DFT results

[Boltzmann equation in PET-MAD, on a structure that the potential relaxed and DFT didn't] lanthanum arsenate in P2_1/c, temperature: 300: isotropic average of the lattice thermal conductivity κl at 300 K from MLP-based BTE calculations = 2.30 W m⁻¹ K⁻¹, MLIP-BTE lattice thermal conductivity κL in the best-conducting direction at 300 K = 2.65 W m⁻¹ K⁻¹, lowest principal lattice thermal conductivity (LTC) at 300 K from a phonon BTE calculation with a machine learning potential (MLP) = 2.09 W m⁻¹ K⁻¹, lattice thermal conductivity anisotropy ratio κ_max/κ_min at 300 K (BTE, machine-learned potential) = 1.27, mean lattice contribution to the thermal conductivity at 300 K with all elements monoisotopic (Boltzmann equation, machine-learnt potential) = 2.30 W m⁻¹ K⁻¹, MLIP-predicted mean relative line width of the phonon modes at 300 K from the Peierls-Boltzmann equation = 2.6 %
[Boltzmann equation in PET-OMat (on a structure that the potential relaxed and DFT didn't)] GaBaBO4 in P-6, temperature: 300: isotropic average of the lattice thermal conductivity κl at 300 K from MLP-based BTE calculations = 2.70 W m⁻¹ K⁻¹, MLIP-BTE lattice thermal conductivity κL in the best-conducting direction at 300 K = 3.70 W m⁻¹ K⁻¹, lowest principal lattice thermal conductivity (LTC) at 300 K from a phonon BTE calculation with a machine learning potential (MLP) = 2.10 W m⁻¹ K⁻¹, lattice thermal conductivity anisotropy ratio κ_max/κ_min at 300 K (BTE, machine-learned potential) = 1.74, mean lattice contribution to the thermal conductivity at 300 K with all elements monoisotopic (Boltzmann equation, machine-learnt potential) = 2.70 W m⁻¹ K⁻¹, MLIP-predicted mean relative line width of the phonon modes at 300 K from the Peierls-Boltzmann equation = 5.6 %
[Boltzmann equation in PET-MAD, on a structure that the potential relaxed and DFT didn't] gallium sesquisulfide in Imm2, temperature: 300: isotropic average of the lattice thermal conductivity κl at 300 K from MLP-based BTE calculations = 13.34 W m⁻¹ K⁻¹, MLIP-BTE lattice thermal conductivity κL in the best-conducting direction at 300 K = 21.11 W m⁻¹ K⁻¹, lowest principal lattice thermal conductivity (LTC) at 300 K from a phonon BTE calculation with a machine learning potential (MLP) = 8.83 W m⁻¹ K⁻¹, lattice thermal conductivity anisotropy ratio κ_max/κ_min at 300 K (BTE, machine-learned potential) = 2.39, mean lattice contribution to the thermal conductivity at 300 K with all elements monoisotopic (Boltzmann equation, machine-learnt potential) = 13.59 W m⁻¹ K⁻¹, MLIP-predicted mean relative line width of the phonon modes at 300 K from the Peierls-Boltzmann equation = 0.9 %
[Boltzmann equation in PET-MAD, on a structure that the potential relaxed and DFT didn't] WTi2S8 in Pm, temperature: 300: isotropic average of the lattice thermal conductivity κl at 300 K from MLP-based BTE calculations = 8.21 W m⁻¹ K⁻¹, mean lattice contribution to the thermal conductivity at 300 K with all elements monoisotopic (Boltzmann equation, machine-learnt potential) = 8.90 W m⁻¹ K⁻¹, MLIP-predicted mean relative line width of the phonon modes at 300 K from the Peierls-Boltzmann equation = 5.9 %, relative coherence contribution to the lattice thermal conductivity at 300 K (BTE, machine-learned potential) = 2 %, proportion of heat-carrying phonon scattering due to 4-phonon interactions at 300 K (Peierls-Boltzmann equation, machine-learning force field) = 12 %, phonon MFP at 50% of cumulative κL at 300 K from the Boltzmann transport equation with an MLIP = 77.3 nm
[Boltzmann equation in PET-MAD, on a structure that the potential relaxed and DFT didn't] RhNaO2 in R-3m, temperature: 300, grain: 20: isotropic average of the lattice thermal conductivity κl at 300 K from MLP-based BTE calculations = 38.17 W m⁻¹ K⁻¹, MLIP-BTE lattice thermal conductivity κL in the best-conducting direction at 300 K = 52.00 W m⁻¹ K⁻¹, lowest principal lattice thermal conductivity (LTC) at 300 K from a phonon BTE calculation with a machine learning potential (MLP) = 10.51 W m⁻¹ K⁻¹, lattice thermal conductivity anisotropy ratio κ_max/κ_min at 300 K (BTE, machine-learned potential) = 4.95, mean lattice contribution to the thermal conductivity at 300 K with all elements monoisotopic (Boltzmann equation, machine-learnt potential) = 38.19 W m⁻¹ K⁻¹, MLIP-predicted mean relative line width of the phonon modes at 300 K from the Peierls-Boltzmann equation = 1.2 %
[Boltzmann equation in PET-OMat, on a structure that the potential relaxed and DFT didn't] Nd3NbO7 in Cmc21, temperature: 300: isotropic average of the lattice thermal conductivity κl at 300 K from MLP-based BTE calculations = 2.22 W m⁻¹ K⁻¹, MLIP-BTE lattice thermal conductivity κL in the best-conducting direction at 300 K = 2.98 W m⁻¹ K⁻¹, lowest principal lattice thermal conductivity (LTC) at 300 K from a phonon BTE calculation with a machine learning potential (MLP) = 1.77 W m⁻¹ K⁻¹, lattice thermal conductivity anisotropy ratio κ_max/κ_min at 300 K (BTE, machine-learned potential) = 1.68, mean lattice contribution to the thermal conductivity at 300 K with all elements monoisotopic (Boltzmann equation, machine-learnt potential) = 2.23 W m⁻¹ K⁻¹, MLIP-predicted mean relative line width of the phonon modes at 300 K from the Peierls-Boltzmann equation = 3.9 %
[Boltzmann equation in PET-MAD, on a structure that the potential relaxed and DFT didn't] Zn2CaBaSb2 in P6_3/mmc, temperature: 300: isotropic average of the lattice thermal conductivity κl at 300 K from MLP-based BTE calculations = 2.45 W m⁻¹ K⁻¹, MLIP-BTE lattice thermal conductivity κL in the best-conducting direction at 300 K = 2.54 W m⁻¹ K⁻¹, lowest principal lattice thermal conductivity (LTC) at 300 K from a phonon BTE calculation with a machine learning potential (MLP) = 2.28 W m⁻¹ K⁻¹, lattice thermal conductivity anisotropy ratio κ_max/κ_min at 300 K (BTE, machine-learned potential) = 1.11, mean lattice contribution to the thermal conductivity at 300 K with all elements monoisotopic (Boltzmann equation, machine-learnt potential) = 2.48 W m⁻¹ K⁻¹, MLIP-predicted mean relative line width of the phonon modes at 300 K from the Peierls-Boltzmann equation = 1.5 %
[Boltzmann equation in PET-OMat, on a structure that the potential relaxed and DFT didn't] VAuCu2S4 in P-42m, temperature: 300: isotropic average of the lattice thermal conductivity κl at 300 K from MLP-based BTE calculations = 1.94 W m⁻¹ K⁻¹, MLIP-BTE lattice thermal conductivity κL in the best-conducting direction at 300 K = 2.11 W m⁻¹ K⁻¹, lowest principal lattice thermal conductivity (LTC) at 300 K from a phonon BTE calculation with a machine learning potential (MLP) = 1.60 W m⁻¹ K⁻¹, lattice thermal conductivity anisotropy ratio κ_max/κ_min at 300 K (BTE, machine-learned potential) = 1.32, mean lattice contribution to the thermal conductivity at 300 K with all elements monoisotopic (Boltzmann equation, machine-learnt potential) = 1.95 W m⁻¹ K⁻¹, MLIP-predicted mean relative line width of the phonon modes at 300 K from the Peierls-Boltzmann equation = 4.6 %
[Boltzmann equation in PET-MAD, on a structure that the potential relaxed and DFT didn't] Cs2Ge2Se5 in C2/c, temperature: 300: isotropic average of the lattice thermal conductivity κl at 300 K from MLP-based BTE calculations = 0.20 W m⁻¹ K⁻¹, MLIP-BTE lattice thermal conductivity κL in the best-conducting direction at 300 K = 0.25 W m⁻¹ K⁻¹, lowest principal lattice thermal conductivity (LTC) at 300 K from a phonon BTE calculation with a machine learning potential (MLP) = 0.16 W m⁻¹ K⁻¹, lattice thermal conductivity anisotropy ratio κ_max/κ_min at 300 K (BTE, machine-learned potential) = 1.55, mean lattice contribution to the thermal conductivity at 300 K with all elements monoisotopic (Boltzmann equation, machine-learnt potential) = 0.20 W m⁻¹ K⁻¹, MLIP-predicted mean relative line width of the phonon modes at 300 K from the Peierls-Boltzmann equation = 5.4 %
[Boltzmann equation in PET-MAD, on a structure that the potential relaxed and DFT didn't] IrSbSe in Pmn2_1, temperature: 300: isotropic average of the lattice thermal conductivity κl at 300 K from MLP-based BTE calculations = 23.54 W m⁻¹ K⁻¹, MLIP-BTE lattice thermal conductivity κL in the best-conducting direction at 300 K = 27.81 W m⁻¹ K⁻¹, lowest principal lattice thermal conductivity (LTC) at 300 K from a phonon BTE calculation with a machine learning potential (MLP) = 20.79 W m⁻¹ K⁻¹, lattice thermal conductivity anisotropy ratio κ_max/κ_min at 300 K (BTE, machine-learned potential) = 1.34, mean lattice contribution to the thermal conductivity at 300 K with all elements monoisotopic (Boltzmann equation, machine-learnt potential) = 24.12 W m⁻¹ K⁻¹, MLIP-predicted mean relative line width of the phonon modes at 300 K from the Peierls-Boltzmann equation = 0.2 %
[Boltzmann equation in PET-MAD, on a structure that the potential relaxed and DFT didn't] Na5SiP3 in C2/m, temperature: 300: isotropic average of the lattice thermal conductivity κl at 300 K from MLP-based BTE calculations = 0.85 W m⁻¹ K⁻¹, MLIP-BTE lattice thermal conductivity κL in the best-conducting direction at 300 K = 0.98 W m⁻¹ K⁻¹, lowest principal lattice thermal conductivity (LTC) at 300 K from a phonon BTE calculation with a machine learning potential (MLP) = 0.77 W m⁻¹ K⁻¹, lattice thermal conductivity anisotropy ratio κ_max/κ_min at 300 K (BTE, machine-learned potential) = 1.27, mean lattice contribution to the thermal conductivity at 300 K with all elements monoisotopic (Boltzmann equation, machine-learnt potential) = 0.86 W m⁻¹ K⁻¹, MLIP-predicted mean relative line width of the phonon modes at 300 K from the Peierls-Boltzmann equation = 7.7 %
[Boltzmann equation in PET-MAD, on a structure that the potential relaxed and DFT didn't] Li2GeSeS2 in Cmc2_1, temperature: 300: isotropic average of the lattice thermal conductivity κl at 300 K from MLP-based BTE calculations = 7.01 W m⁻¹ K⁻¹, MLIP-BTE lattice thermal conductivity κL in the best-conducting direction at 300 K = 11.88 W m⁻¹ K⁻¹, lowest principal lattice thermal conductivity (LTC) at 300 K from a phonon BTE calculation with a machine learning potential (MLP) = 3.68 W m⁻¹ K⁻¹, lattice thermal conductivity anisotropy ratio κ_max/κ_min at 300 K (BTE, machine-learned potential) = 3.23, mean lattice contribution to the thermal conductivity at 300 K with all elements monoisotopic (Boltzmann equation, machine-learnt potential) = 7.18 W m⁻¹ K⁻¹, MLIP-predicted mean relative line width of the phonon modes at 300 K from the Peierls-Boltzmann equation = 2.0 %
[Boltzmann equation in PET-MAD (on a structure that the potential relaxed and DFT didn't)] beta-platinum(IV) oxide in Pnnm, temperature: 300: isotropic average of the lattice thermal conductivity κl at 300 K from MLP-based BTE calculations = 54.10 W m⁻¹ K⁻¹, MLIP-BTE lattice thermal conductivity κL in the best-conducting direction at 300 K = 76.50 W m⁻¹ K⁻¹, lowest principal lattice thermal conductivity (LTC) at 300 K from a phonon BTE calculation with a machine learning potential (MLP) = 42.5 W m⁻¹ K⁻¹, lattice thermal conductivity anisotropy ratio κ_max/κ_min at 300 K (BTE, machine-learned potential) = 1.80, mean lattice contribution to the thermal conductivity at 300 K with all elements monoisotopic (Boltzmann equation, machine-learnt potential) = 54.90 W m⁻¹ K⁻¹, MLIP-predicted mean relative line width of the phonon modes at 300 K from the Peierls-Boltzmann equation = 0.5 %
[Boltzmann equation in PET-OMat, on a structure that the potential relaxed and DFT didn't] BaNd2UO7 in Cmcm, temperature: 300: isotropic average of the lattice thermal conductivity κl at 300 K from MLP-based BTE calculations = 2.66 W m⁻¹ K⁻¹, MLIP-BTE lattice thermal conductivity κL in the best-conducting direction at 300 K = 2.76 W m⁻¹ K⁻¹, lowest principal lattice thermal conductivity (LTC) at 300 K from a phonon BTE calculation with a machine learning potential (MLP) = 2.54 W m⁻¹ K⁻¹, lattice thermal conductivity anisotropy ratio κ_max/κ_min at 300 K (BTE, machine-learned potential) = 1.09, mean lattice contribution to the thermal conductivity at 300 K with all elements monoisotopic (Boltzmann equation, machine-learnt potential) = 2.66 W m⁻¹ K⁻¹, MLIP-predicted mean relative line width of the phonon modes at 300 K from the Peierls-Boltzmann equation = 3.7 %
[Boltzmann equation in PET-MAD, on a structure that the potential relaxed and DFT didn't] rhombohedral LaAlO3 in R-3c, temperature: 300: isotropic average of the lattice thermal conductivity κl at 300 K from MLP-based BTE calculations = 11.69 W m⁻¹ K⁻¹, MLIP-BTE lattice thermal conductivity κL in the best-conducting direction at 300 K = 12.84 W m⁻¹ K⁻¹, lowest principal lattice thermal conductivity (LTC) at 300 K from a phonon BTE calculation with a machine learning potential (MLP) = 11.12 W m⁻¹ K⁻¹, lattice thermal conductivity anisotropy ratio κ_max/κ_min at 300 K (BTE, machine-learned potential) = 1.16, mean lattice contribution to the thermal conductivity at 300 K with all elements monoisotopic (Boltzmann equation, machine-learnt potential) = 11.70 W m⁻¹ K⁻¹, MLIP-predicted mean relative line width of the phonon modes at 300 K from the Peierls-Boltzmann equation = 2.1 %; vs lab value: thermal conductivity 0.32 W/(cm K), or 32 W/(m K) (single crystal, substrate at superconducting YBCO bolometer operating temperature)
[Boltzmann equation in PET-MAD, on a structure that the potential relaxed and DFT didn't] RuPSe in P21/c, temperature: 300: isotropic average of the lattice thermal conductivity κl at 300 K from MLP-based BTE calculations = 23.67 W m⁻¹ K⁻¹, MLIP-BTE lattice thermal conductivity κL in the best-conducting direction at 300 K = 26.06 W m⁻¹ K⁻¹, lowest principal lattice thermal conductivity (LTC) at 300 K from a phonon BTE calculation with a machine learning potential (MLP) = 20.1 W m⁻¹ K⁻¹, lattice thermal conductivity anisotropy ratio κ_max/κ_min at 300 K (BTE, machine-learned potential) = 1.30, mean lattice contribution to the thermal conductivity at 300 K with all elements monoisotopic (Boltzmann equation, machine-learnt potential) = 25.91 W m⁻¹ K⁻¹, MLIP-predicted mean relative line width of the phonon modes at 300 K from the Peierls-Boltzmann equation = 0.3 %
[Boltzmann equation in PET-MAD, on a structure that the potential relaxed and DFT didn't] AcSbO4 in C2/c, temperature: 300: isotropic average of the lattice thermal conductivity κl at 300 K from MLP-based BTE calculations = 5.90 W m⁻¹ K⁻¹, MLIP-BTE lattice thermal conductivity κL in the best-conducting direction at 300 K = 7.28 W m⁻¹ K⁻¹, lowest principal lattice thermal conductivity (LTC) at 300 K from a phonon BTE calculation with a machine learning potential (MLP) = 4.63 W m⁻¹ K⁻¹, lattice thermal conductivity anisotropy ratio κ_max/κ_min at 300 K (BTE, machine-learned potential) = 1.57, mean lattice contribution to the thermal conductivity at 300 K with all elements monoisotopic (Boltzmann equation, machine-learnt potential) = 5.90 W m⁻¹ K⁻¹, MLIP-predicted mean relative line width of the phonon modes at 300 K from the Peierls-Boltzmann equation = 1.9 %
[Boltzmann equation in PET-MAD (on a structure that the potential relaxed and DFT didn't)] AcBO3 in P21/m, temperature: 300: isotropic average of the lattice thermal conductivity κl at 300 K from MLP-based BTE calculations = 2.50 W m⁻¹ K⁻¹, MLIP-BTE lattice thermal conductivity κL in the best-conducting direction at 300 K = 3.30 W m⁻¹ K⁻¹, lowest principal lattice thermal conductivity (LTC) at 300 K from a phonon BTE calculation with a machine learning potential (MLP) = 1.80 W m⁻¹ K⁻¹, lattice thermal conductivity anisotropy ratio κ_max/κ_min at 300 K (BTE, machine-learned potential) = 1.81, mean lattice contribution to the thermal conductivity at 300 K with all elements monoisotopic (Boltzmann equation, machine-learnt potential) = 2.50 W m⁻¹ K⁻¹, MLIP-predicted mean relative line width of the phonon modes at 300 K from the Peierls-Boltzmann equation = 4.4 %
[Boltzmann equation in PET-OMat, on a structure that the potential relaxed and DFT didn't] rhombohedral calcium uranate, temperature: 300: isotropic average of the lattice thermal conductivity κl at 300 K from MLP-based BTE calculations = 7.27 W m⁻¹ K⁻¹, MLIP-BTE lattice thermal conductivity κL in the best-conducting direction at 300 K = 8.19 W m⁻¹ K⁻¹, lowest principal lattice thermal conductivity (LTC) at 300 K from a phonon BTE calculation with a machine learning potential (MLP) = 5.42 W m⁻¹ K⁻¹, lattice thermal conductivity anisotropy ratio κ_max/κ_min at 300 K (BTE, machine-learned potential) = 1.51, mean lattice contribution to the thermal conductivity at 300 K with all elements monoisotopic (Boltzmann equation, machine-learnt potential) = 7.29 W m⁻¹ K⁻¹, MLIP-predicted mean relative line width of the phonon modes at 300 K from the Peierls-Boltzmann equation = 2.4 %
[Boltzmann equation in PET-OMat, on a structure that the potential relaxed and DFT didn't] AcLuO3 in Pnma, temperature: 300: isotropic average of the lattice thermal conductivity κl at 300 K from MLP-based BTE calculations = 3.14 W m⁻¹ K⁻¹, MLIP-BTE lattice thermal conductivity κL in the best-conducting direction at 300 K = 3.47 W m⁻¹ K⁻¹, lowest principal lattice thermal conductivity (LTC) at 300 K from a phonon BTE calculation with a machine learning potential (MLP) = 2.59 W m⁻¹ K⁻¹, lattice thermal conductivity anisotropy ratio κ_max/κ_min at 300 K (BTE, machine-learned potential) = 1.34, mean lattice contribution to the thermal conductivity at 300 K with all elements monoisotopic (Boltzmann equation, machine-learnt potential) = 3.14 W m⁻¹ K⁻¹, MLIP-predicted mean relative line width of the phonon modes at 300 K from the Peierls-Boltzmann equation = 3.7 %
[Boltzmann equation in PET-MAD, on a structure that the potential relaxed and DFT didn't] KPt2S3 in R-3m, temperature: 300: isotropic average of the lattice thermal conductivity κl at 300 K from MLP-based BTE calculations = 2.90 W m⁻¹ K⁻¹, MLIP-BTE lattice thermal conductivity κL in the best-conducting direction at 300 K = 4.05 W m⁻¹ K⁻¹, lowest principal lattice thermal conductivity (LTC) at 300 K from a phonon BTE calculation with a machine learning potential (MLP) = 0.61 W m⁻¹ K⁻¹, lattice thermal conductivity anisotropy ratio κ_max/κ_min at 300 K (BTE, machine-learned potential) = 6.63, mean lattice contribution to the thermal conductivity at 300 K with all elements monoisotopic (Boltzmann equation, machine-learnt potential) = 2.93 W m⁻¹ K⁻¹, MLIP-predicted mean relative line width of the phonon modes at 300 K from the Peierls-Boltzmann equation = 1.7 %
[Boltzmann equation in PET-OMat, on a structure that the potential relaxed and DFT didn't] K2Ni2PdTe4 in Fddd, temperature: 300: isotropic average of the lattice thermal conductivity κl at 300 K from MLP-based BTE calculations = 0.40 W m⁻¹ K⁻¹, MLIP-BTE lattice thermal conductivity κL in the best-conducting direction at 300 K = 0.51 W m⁻¹ K⁻¹, lowest principal lattice thermal conductivity (LTC) at 300 K from a phonon BTE calculation with a machine learning potential (MLP) = 0.22 W m⁻¹ K⁻¹, lattice thermal conductivity anisotropy ratio κ_max/κ_min at 300 K (BTE, machine-learned potential) = 2.32, mean lattice contribution to the thermal conductivity at 300 K with all elements monoisotopic (Boltzmann equation, machine-learnt potential) = 0.40 W m⁻¹ K⁻¹, MLIP-predicted mean relative line width of the phonon modes at 300 K from the Peierls-Boltzmann equation = 6.9 %
[Boltzmann equation in PET-MAD, on a structure that the potential relaxed and DFT didn't] BaB2S4 in I422, temperature: 300: isotropic average of the lattice thermal conductivity κl at 300 K from MLP-based BTE calculations = 9.75 W m⁻¹ K⁻¹, MLIP-BTE lattice thermal conductivity κL in the best-conducting direction at 300 K = 23.17 W m⁻¹ K⁻¹, lowest principal lattice thermal conductivity (LTC) at 300 K from a phonon BTE calculation with a machine learning potential (MLP) = 3.04 W m⁻¹ K⁻¹, lattice thermal conductivity anisotropy ratio κ_max/κ_min at 300 K (BTE, machine-learned potential) = 7.62, mean lattice contribution to the thermal conductivity at 300 K with all elements monoisotopic (Boltzmann equation, machine-learnt potential) = 10.11 W m⁻¹ K⁻¹, MLIP-predicted mean relative line width of the phonon modes at 300 K from the Peierls-Boltzmann equation = 1.7 %
[Boltzmann equation in PET-MAD, on a structure that the potential relaxed and DFT didn't] SnNaP in P6_3mc, temperature: 300: isotropic average of the lattice thermal conductivity κl at 300 K from MLP-based BTE calculations = 5.24 W m⁻¹ K⁻¹, MLIP-BTE lattice thermal conductivity κL in the best-conducting direction at 300 K = 6.73 W m⁻¹ K⁻¹, lowest principal lattice thermal conductivity (LTC) at 300 K from a phonon BTE calculation with a machine learning potential (MLP) = 2.25 W m⁻¹ K⁻¹, lattice thermal conductivity anisotropy ratio κ_max/κ_min at 300 K (BTE, machine-learned potential) = 2.99, mean lattice contribution to the thermal conductivity at 300 K with all elements monoisotopic (Boltzmann equation, machine-learnt potential) = 5.57 W m⁻¹ K⁻¹, MLIP-predicted mean relative line width of the phonon modes at 300 K from the Peierls-Boltzmann equation = 2.8 %
[Boltzmann equation in PET-MAD, on a structure that the potential relaxed and DFT didn't] ZnLa2O2Te2 in P4_2/nmc, temperature: 300: isotropic average of the lattice thermal conductivity κl at 300 K from MLP-based BTE calculations = 4.39 W m⁻¹ K⁻¹, MLIP-BTE lattice thermal conductivity κL in the best-conducting direction at 300 K = 5.38 W m⁻¹ K⁻¹, lowest principal lattice thermal conductivity (LTC) at 300 K from a phonon BTE calculation with a machine learning potential (MLP) = 2.41 W m⁻¹ K⁻¹, lattice thermal conductivity anisotropy ratio κ_max/κ_min at 300 K (BTE, machine-learned potential) = 2.24, mean lattice contribution to the thermal conductivity at 300 K with all elements monoisotopic (Boltzmann equation, machine-learnt potential) = 4.45 W m⁻¹ K⁻¹, MLIP-predicted mean relative line width of the phonon modes at 300 K from the Peierls-Boltzmann equation = 1.8 %
[Boltzmann equation in PET-MAD (on a structure that the potential relaxed and DFT didn't)] ZrNCl in R-3m, temperature: 300: isotropic average of the lattice thermal conductivity κl at 300 K from MLP-based BTE calculations = 14.30 W m⁻¹ K⁻¹, mean lattice contribution to the thermal conductivity at 300 K with all elements monoisotopic (Boltzmann equation, machine-learnt potential) = 15.10 W m⁻¹ K⁻¹, MLIP-predicted mean relative line width of the phonon modes at 300 K from the Peierls-Boltzmann equation = 1.0 %, phonon MFP at 50% of cumulative κL at 300 K from the Boltzmann transport equation with an MLIP = 52.9 nm
[Boltzmann equation in PET-MAD, on a structure that the potential relaxed and DFT didn't] LaSbS3 in Pna2_1, temperature: 300: isotropic average of the lattice thermal conductivity κl at 300 K from MLP-based BTE calculations = 1.25 W m⁻¹ K⁻¹, MLIP-BTE lattice thermal conductivity κL in the best-conducting direction at 300 K = 1.81 W m⁻¹ K⁻¹, lowest principal lattice thermal conductivity (LTC) at 300 K from a phonon BTE calculation with a machine learning potential (MLP) = 0.90 W m⁻¹ K⁻¹, lattice thermal conductivity anisotropy ratio κ_max/κ_min at 300 K (BTE, machine-learned potential) = 2.02, mean lattice contribution to the thermal conductivity at 300 K with all elements monoisotopic (Boltzmann equation, machine-learnt potential) = 1.25 W m⁻¹ K⁻¹, MLIP-predicted mean relative line width of the phonon modes at 300 K from the Peierls-Boltzmann equation = 3.0 %
[Boltzmann equation in PET-MAD, on a structure that the potential relaxed and DFT didn't] Cd2HgTe2I2 in I2_12_12_1, temperature: 300: isotropic average of the lattice thermal conductivity κl at 300 K from MLP-based BTE calculations = 0.31 W m⁻¹ K⁻¹, MLIP-BTE lattice thermal conductivity κL in the best-conducting direction at 300 K = 0.35 W m⁻¹ K⁻¹, lowest principal lattice thermal conductivity (LTC) at 300 K from a phonon BTE calculation with a machine learning potential (MLP) = 0.29 W m⁻¹ K⁻¹, lattice thermal conductivity anisotropy ratio κ_max/κ_min at 300 K (BTE, machine-learned potential) = 1.19, mean lattice contribution to the thermal conductivity at 300 K with all elements monoisotopic (Boltzmann equation, machine-learnt potential) = 0.31 W m⁻¹ K⁻¹, MLIP-predicted mean relative line width of the phonon modes at 300 K from the Peierls-Boltzmann equation = 5.6 %
[Boltzmann equation in PET-MAD, on a structure that the potential relaxed and DFT didn't] Pb2TeO5 in C2/c, temperature: 300: isotropic average of the lattice thermal conductivity κl at 300 K from MLP-based BTE calculations = 1.19 W m⁻¹ K⁻¹, MLIP-BTE lattice thermal conductivity κL in the best-conducting direction at 300 K = 1.67 W m⁻¹ K⁻¹, lowest principal lattice thermal conductivity (LTC) at 300 K from a phonon BTE calculation with a machine learning potential (MLP) = 0.93 W m⁻¹ K⁻¹, lattice thermal conductivity anisotropy ratio κ_max/κ_min at 300 K (BTE, machine-learned potential) = 1.79, mean lattice contribution to the thermal conductivity at 300 K with all elements monoisotopic (Boltzmann equation, machine-learnt potential) = 1.19 W m⁻¹ K⁻¹, MLIP-predicted mean relative line width of the phonon modes at 300 K from the Peierls-Boltzmann equation = 5.8 %
[Boltzmann equation in PET-MAD, on a structure that the potential relaxed and DFT didn't] CsAgO in I4/mmm, temperature: 300: isotropic average of the lattice thermal conductivity κl at 300 K from MLP-based BTE calculations = 1.00 W m⁻¹ K⁻¹, MLIP-BTE lattice thermal conductivity κL in the best-conducting direction at 300 K = 1.16 W m⁻¹ K⁻¹, lowest principal lattice thermal conductivity (LTC) at 300 K from a phonon BTE calculation with a machine learning potential (MLP) = 0.93 W m⁻¹ K⁻¹, lattice thermal conductivity anisotropy ratio κ_max/κ_min at 300 K (BTE, machine-learned potential) = 1.25, mean lattice contribution to the thermal conductivity at 300 K with all elements monoisotopic (Boltzmann equation, machine-learnt potential) = 1.00 W m⁻¹ K⁻¹, MLIP-predicted mean relative line width of the phonon modes at 300 K from the Peierls-Boltzmann equation = 4.5 %
[Boltzmann equation in PET-MAD, on a structure that the potential relaxed and DFT didn't] strontium thiogallate in Cccm, temperature: 300: isotropic average of the lattice thermal conductivity κl at 300 K from MLP-based BTE calculations = 3.38 W m⁻¹ K⁻¹, MLIP-BTE lattice thermal conductivity κL in the best-conducting direction at 300 K = 5.40 W m⁻¹ K⁻¹, lowest principal lattice thermal conductivity (LTC) at 300 K from a phonon BTE calculation with a machine learning potential (MLP) = 2.37 W m⁻¹ K⁻¹, lattice thermal conductivity anisotropy ratio κ_max/κ_min at 300 K (BTE, machine-learned potential) = 2.28, mean lattice contribution to the thermal conductivity at 300 K with all elements monoisotopic (Boltzmann equation, machine-learnt potential) = 3.41 W m⁻¹ K⁻¹, MLIP-predicted mean relative line width of the phonon modes at 300 K from the Peierls-Boltzmann equation = 2.5 %
[Boltzmann equation in PET-MAD, on a structure that the potential relaxed and DFT didn't] Ga2CaAs2 in R-3m, temperature: 300, grain: 50: isotropic average of the lattice thermal conductivity κl at 300 K from MLP-based BTE calculations = 7.29 W m⁻¹ K⁻¹, MLIP-BTE lattice thermal conductivity κL in the best-conducting direction at 300 K = 7.59 W m⁻¹ K⁻¹, lowest principal lattice thermal conductivity (LTC) at 300 K from a phonon BTE calculation with a machine learning potential (MLP) = 6.69 W m⁻¹ K⁻¹, lattice thermal conductivity anisotropy ratio κ_max/κ_min at 300 K (BTE, machine-learned potential) = 1.13, mean lattice contribution to the thermal conductivity at 300 K with all elements monoisotopic (Boltzmann equation, machine-learnt potential) = 7.36 W m⁻¹ K⁻¹, MLIP-predicted mean relative line width of the phonon modes at 300 K from the Peierls-Boltzmann equation = 1.1 %